DFT results

We ran transition-state theory on rev-vdW-DF2//r2SCAN+rVV10 on pivalic acid adsorbed on methylated amorphous SiO2 with 2.8 Si-CH3/nm² and 1.4 OH/nm² (model of SiOCH) (10 Pa gas pressure, 1.45 nm² cell) (remark: not checked against measurements; one patch of a glass that a learned potential made; the slab may have a lower form) and found that its log10(θ) at adsorption-desorption equilibrium for the intact molecule, 250 °C, reactions ignored is -6.4.